Computed values

Calculations on In$_{2}$Te$_{5}$ [No. 12] with r2SCAN+rVV10 shifted to the HSE06 gap yield a calculated offset of the absorption onset above the band gap of 0.54 eV, a photon energy hν at the 10 per micron onset of direct absorption of 1.92 eV, a direct absorption coefficient at 589 nm of 23 per μm and an ideal solar cell efficiency η (thickness L = 0.5 μm, direct absorption) of 17.8 %.
Calculations on RbCa$_{2}$Cl$_{5}$ [No. 71] with r2SCAN+rVV10 yield a m$_{h}$* along a of 4.7 mₑ, a hole effective mass along the c axis of 14 mₑ and an effective hole mass parallel to b of 17 mₑ.
Calculations on NaCoInF$_{6}$ [No. 163] with r2SCAN+U yield an electric field gradient V$_{zz}$ at F of -7.10 ×10²¹ V/m² and a F-site field-gradient asymmetry parameter of 0.74.
With DFT-r2SCAN, we obtain for Hf2Ni2Cu2InAl [P-4m2] an imaginary part of the interband dielectric function at 3 eV of 13 and an imaginary part of the interband dielectric function at 5 eV of 13.
Calculations on Y$_{5}$Sn$_{3}$S [No. 193] with DFT-r2SCAN yield a formation energy of -1.3 eV per atom.
Calculations on Ti$_{2}$VIr$_{2}$CuAl$_{2}$ [No. 115] with DFT-r2SCAN yield a formation energy of -0.8 eV per atom.
With DFT-r2SCAN, we obtain for Sr$_{2}$Mg$_{15}$Ag$_{2}$ [No. 166] a ρλ product along the least favorable axis of 21.4 ×10⁻¹⁶ Ω m².
Calculations on half-Heusler MgAuSn with DFT-r2SCAN yield an average volume of magnesium atoms by Bader partitioning of 6.6 Å^3, an average volume of gold atoms by Bader partitioning of 32.8 Å^3 and an average volume of tin atoms by Bader partitioning of 27.4 Å^3.
With r2SCAN+rVV10, we obtain for Fr$_{2}$AgBiCl$_{6}$ [No. 225] an electric field gradient V$_{zz}$ at Fr of 0.00 ×10²¹ V/m², an electric field gradient V$_{zz}$ at Ag of 0.00 ×10²¹ V/m², an electric field gradient V$_{zz}$ at Bi of 0.00 ×10²¹ V/m², an electric field gradient V$_{zz}$ at Cl of 12.0 ×10²¹ V/m², a Cl-site field-gradient asymmetry parameter of 0.00 and a Cl NQCC (absolute value) of 23.7 MHz.
With r2SCAN shifted to the HSE06 gap, we obtain for LiSr$_{2}$AgO$_{4}$ [No. 123] an ordinary refractive index at 589 nm of 2.41 and an index of refraction along c at a wavelength of 589 nm of 1.88.
With DFT-r2SCAN, we obtain for FeIr$_{2}$ [No. 164] a modulus of elasticity in shear of 140 GPa, an E of 361 GPa, a Poisson ratio (ν) of 0.29, a theoretical density of 17.9 g/cc, an incompressibility K of 284 GPa and a universal anisotropic index of 0.64.
Calculations on weissbergite (TlSbS$_{2}$) with r2SCAN+rVV10 yield an electron effective mass m$_{e}$* at 12° from a of 0.35 mₑ, an electron effective mass at 16° from the normal to the ac plane of 1.3 mₑ and a m$_{e}$* at 3° from the ab-plane normal of 1.7 mₑ.